Computed values

OFR2 predicts that Cd3 Se4 Sn1 (No. 69) has a computed VBM–CBM gap of 0.00 eV.

LDA predicts that Ga2 Se1 Te1 (No. 187) (P-6m2 order with 0% unlike pairs) (remark: doubtful: it includes the strain energy of another functional's geometry) has an E − E(P-6m2 order, 33% unlike pairs) of 0.411 meV/atom.

WC gives Al1 Cu1 Mg2 (No. 194) a near-Fermi-level density of states (DOS, window half-width ≈ 0.2 eV) of 0.307 states/eV per atom.

GGA-PBEsol gives B1 Li1 Se2 (No. 122) a C13 of 48.25 GPa, a C33 of 65.37 GPa, a C44 of 44.10 GPa, a ν_VRH of 0.293, a polycrystalline longitudinal sound velocity of 4.761 km/s and a shear sound speed (polycrystalline) of 2.575 km/s.